Relaxed structures from a DFT study of the gas-phase ligand exchange Mo((CH3)3CN)2Cl2 + AlH3 → MoH((CH3)3CN)2Cl + AlH2Cl

They can include metastable forms and fragments. Learned potentials proposed many of the starting structures.

A free molecule (8 C, 2 Cl, 18 H, 1 Mo and 2 N atoms, singlet), relaxed in ωB97X-D3(BJ):
31
pbc="F F F"
Mo -1.129 -1.626 -0.735
C -2.82 1.972 -1.442
H -2.893 3.067 -1.343
H -3.775 1.525 -1.129
H -2.652 1.725 -2.501
C -1.67 1.436 -0.578
C -1.926 1.729 0.906
H -2.872 1.27 1.229
H -1.116 1.323 1.529
H -1.987 2.816 1.073
C -0.332 2.025 -1.041
H -0.134 1.75 -2.088
H -0.353 3.123 -0.965
H 0.495 1.651 -0.421
N -1.641 -0.002 -0.751
C 1.438 -0.414 1.728
H 2.382 -0.197 2.252
H 0.722 -0.828 2.453
H 1.034 0.531 1.34
C 1.684 -1.41 0.589
C 2.602 -0.814 -0.486
H 2.171 0.109 -0.899
H 2.74 -1.529 -1.311
H 3.588 -0.58 -0.055
C 2.27 -2.719 1.138
H 3.24 -2.528 1.623
H 2.419 -3.444 0.324
H 1.588 -3.164 1.878
N 0.421 -1.741 -0.039
Cl -0.934 -2.285 -2.917
Cl -2.561 -2.77 0.636

A free molecule (8 C, 1 Cl, 19 H, 1 Mo and 2 N atoms, singlet), relaxed in ωB97X-D3(BJ):
31
pbc="F F F"
Mo 0.719 -1.625 -1.131
C -0.892 -1.271 2.294
H -1.616 -1.028 3.088
H -0.415 -2.233 2.536
H -0.114 -0.493 2.279
C -1.602 -1.352 0.936
C -2.657 -2.467 0.946
H -3.138 -2.549 -0.041
H -2.191 -3.434 1.186
H -3.433 -2.252 1.697
C -2.243 -0.009 0.568
H -1.491 0.793 0.57
H -3.031 0.251 1.292
H -2.691 -0.06 -0.436
N -0.61 -1.703 -0.06
C 0.483 2.184 -1.628
H 0.645 3.26 -1.457
H 0.48 1.997 -2.712
H -0.504 1.907 -1.229
C 1.588 1.365 -0.949
C 1.579 1.581 0.57
H 1.805 2.633 0.806
H 2.335 0.944 1.054
H 0.595 1.334 0.991
C 2.962 1.722 -1.533
H 3.19 2.786 -1.359
H 2.979 1.533 -2.616
H 3.749 1.113 -1.063
N 1.343 -0.037 -1.218
Cl 2.31 -3.246 -0.782
H -0.137 -1.644 -2.598

The products' complex (1 Al, 8 C, 2 Cl, 21 H, 1 Mo and 2 N atoms, singlet), relaxed in ωB97X-D3(BJ):
35
pbc="F F F"
Mo -0.772 -1.562 -0.28
C 0.079 1.792 -1.311
H 0.244 2.877 -1.219
H 0.159 1.51 -2.371
H 0.866 1.268 -0.752
C -1.302 1.417 -0.765
C -2.405 2.132 -1.556
H -2.335 1.9 -2.63
H -3.401 1.835 -1.193
H -2.308 3.222 -1.44
C -1.426 1.75 0.725
H -0.656 1.225 1.307
H -1.303 2.833 0.881
H -2.414 1.451 1.106
N -1.486 -0.039 -0.925
C 1.867 0.255 2.166
H 2.818 0.337 2.714
H 1.044 0.242 2.897
H 1.758 1.146 1.53
C 1.864 -1.026 1.323
C 2.96 -0.983 0.251
H 2.826 -0.114 -0.41
H 2.932 -1.893 -0.366
H 3.949 -0.911 0.73
C 2.012 -2.266 2.217
H 2.968 -2.227 2.762
H 1.993 -3.183 1.609
H 1.19 -2.316 2.946
N 0.585 -1.134 0.653
Cl -1.812 -0.511 -4.194
Cl -2.044 -2.882 1.102
Al -2.593 -0.91 -2.257
H -1.953 -2.354 -1.675
H 0.25 -2.095 -1.511
H -4.151 -0.784 -2.064

An intermediate (1 Al, 8 C, 2 Cl, 21 H, 1 Mo and 2 N atoms, singlet), relaxed in ωB97X-D3(BJ):
35
pbc="F F F"
Mo -0.361 -1.502 0.853
C -3.685 0.008 -0.751
H -4.032 0.07 0.291
H -3.839 -1.023 -1.105
H -4.295 0.687 -1.367
C -2.202 0.391 -0.844
C -1.685 0.23 -2.281
H -1.825 -0.805 -2.627
H -0.614 0.475 -2.34
H -2.237 0.903 -2.955
C -1.98 1.82 -0.333
H -2.274 1.899 0.724
H -0.924 2.11 -0.425
H -2.586 2.529 -0.918
N -1.463 -0.529 -0.01
C 3.328 0.063 1.569
H 3.706 -0.778 0.969
H 4.054 0.89 1.515
H 3.246 -0.266 2.616
C 1.962 0.523 1.044
C 2.059 0.945 -0.426
H 1.073 1.244 -0.809
H 2.75 1.796 -0.532
H 2.434 0.111 -1.04
C 1.389 1.648 1.915
H 2.061 2.52 1.893
H 0.398 1.955 1.549
H 1.282 1.312 2.957
N 1.058 -0.606 1.147
Cl -1.43 -1.773 2.907
Cl 0.216 -4.011 1.132
Al 1.115 -3.453 -0.814
H 0.175 -2.017 -0.794
H 0.475 -4.264 -2.01
H 2.65 -3.101 -0.7

The reactants' complex (1 Al, 8 C, 2 Cl, 21 H, 1 Mo and 2 N atoms, singlet), relaxed in ωB97X-D3(BJ):
35
pbc="F F F"
Mo -0.656 -1.508 -0.641
C -2.513 2.263 -1.003
H -2.375 3.334 -0.788
H -3.407 1.915 -0.464
H -2.688 2.155 -2.085
C -1.272 1.473 -0.569
C -1.062 1.617 0.94
H -1.938 1.236 1.487
H -0.18 1.053 1.269
H -0.917 2.676 1.202
C -0.044 1.939 -1.358
H -0.207 1.799 -2.438
H 0.15 3.006 -1.167
H 0.845 1.363 -1.067
N -1.504 0.051 -0.893
C 2.753 -2.359 0.63
H 3.702 -2.389 1.187
H 2.973 -2.335 -0.447
H 2.186 -3.276 0.849
C 1.946 -1.119 1.043
C 1.539 -1.192 2.521
H 0.923 -2.084 2.707
H 0.959 -0.304 2.814
H 2.44 -1.245 3.15
C 2.723 0.166 0.734
H 3.663 0.173 1.307
H 2.143 1.058 1.012
H 2.968 0.223 -0.337
N 0.728 -1.14 0.26
Cl 0.387 -2.203 -2.56
Cl -1.713 -2.797 0.931
Al -3.01 -0.664 -1.94
H -4.365 -0.567 -1.119
H -2.913 -0.171 -3.447
H -2.264 -2.144 -1.72
